Calculated properties

Crystal; Symmetry; System; Theory; Result
InGa2N3; Cm; -3% biaxial strain in the (001) plane; DFT-PBEsol; "longest N bond length in the first coordination shell 2.132 Å; strain perpendicular to the (001) plane 1.757 %"
ferroelectric sodium nitrite; -; [010] axis strained uniaxially by +2%; DFT-PBE; "longest N bond length in the first coordination shell 1.274 Å; ⟨ε⊥⟩ -0.604 %"
orthorhombic Nb7MoN8; Pmm2, orthorhombic; under biaxial strain of +0.8% in the (010) plane; DFT-r2SCAN; "longest N bond length in the first coordination shell 2.238 Å; strain perpendicular to the (010) plane -0.421 %"
HfZr6TiN8; P2/m; +1.5% uniaxial strain along [010]; DFT-r2SCAN; "longest N bond length in the first coordination shell 2.318 Å; ⟨ε⊥⟩ -0.402 %"
monoclinic Ti8Al4CN3; P2/m, monoclinic; under biaxial strain of +1% in the (001) plane; DFT-PBE; "longest N bond length in the first coordination shell 2.101 Å; strain perpendicular to the (001) plane -0.575 %"
monoclinic Hf2Ti3Mo3N8; Pm, monoclinic; P = 15 GPa; DFT-PBE; "longest N bond length in the first coordination shell 2.400 Å; ΔV/V0 -5.040 %"
orthorhombic AlB2N3; Amm2, orthorhombic; P = 2 GPa; PBE+D3(BJ); "longest N bond length in the first coordination shell 1.649 Å; ΔV/V0 -5.673 %"
monoclinic TaNb5N6; C2/m, monoclinic; under biaxial strain of -1% in the (001) plane; DFT-PBEsol; "longest N bond length in the first coordination shell 2.298 Å; strain perpendicular to the (001) plane 0.715 %"
monoclinic InAlNSb; Pm, monoclinic; under biaxial strain of +1.6% in the (001) plane; PBE+D3(BJ); "longest N bond length in the first coordination shell 1.939 Å; strain perpendicular to the (001) plane -1.573 %"
orthorhombic ordered In0.5Al0.5N; Pna2_1, orthorhombic; -; DFT-r2SCAN; longest N bond length in the first coordination shell 1.903 Å
Ti2N2O; Cmc21; -3% uniaxial strain along [100]; DFT-PBE; "longest N bond length in the first coordination shell 1.926 Å; ⟨ε⊥⟩ 1.286 %"
monoclinic ordered Ta0.375Nb0.625N; Pm, monoclinic; P = 8 GPa; DFT-PBEsol; "longest N bond length in the first coordination shell 2.197 Å; ΔV/V0 -2.163 %"
Sc6InN7; Immm; at 6 GPa; DFT (LDA); "longest N bond length in the first coordination shell 2.280 Å; ΔV/V0 -2.524 %"
HfWMo2N4; P2/m; at 4 GPa; DFT-PBE; "longest N bond length in the first coordination shell 2.235 Å; ΔV/V0 -1.201 %"
TaNbN2; Amm2; -; DFT-r2SCAN; longest N bond length in the first coordination shell 2.232 Å
monoclinic Hf5NbN6; C2/m, monoclinic; [100] axis strained uniaxially by -2%; DFT-PBEsol; "longest N bond length in the first coordination shell 2.278 Å; ⟨ε⊥⟩ 0.544 %"
orthorhombic Ga2B2N3As; Pmm2, orthorhombic; -; rev-vdW-DF2; longest N bond length in the first coordination shell 1.797 Å
orthorhombic Ti3MoN2; Imm2, orthorhombic; [010] axis strained uniaxially by -0.75%; DFT-r2SCAN; longest N bond length in the first coordination shell 2.097 Å
ZrTi3N4; C2/m; +1.5% uniaxial strain along [001]; DFT-PBE; "longest N bond length in the first coordination shell 2.276 Å; ⟨ε⊥⟩ -0.373 %"
orthorhombic Co3Ni3Cd2N2; Pmmm, orthorhombic; -; DFT-PBEsol; longest N bond length in the first coordination shell 1.925 Å
monoclinic Mo3FeN4; P2/m, monoclinic; [010] axis strained uniaxially by +3%; DFT-PBE; "longest N bond length in the first coordination shell 2.191 Å; ⟨ε⊥⟩ -0.788 %"
monoclinic ordered Si0.5Ge2.5N4; Pm, monoclinic; [010] axis strained uniaxially by +2.4%; DFT-PBE; "longest N bond length in the first coordination shell 1.886 Å; ⟨ε⊥⟩ -0.463 %"
orthorhombic NbNBr; Pmn2_1, orthorhombic; [100] axis strained uniaxially by +1%; r²SCAN+D3(BJ); "longest N bond length in the first coordination shell 2.074 Å; ⟨ε⊥⟩ -0.288 %"
Zn6WTeN8; Pm; +2.4% uniaxial strain along [001]; DFT-PBEsol; "longest N bond length in the first coordination shell 2.073 Å; ⟨ε⊥⟩ -0.701 %"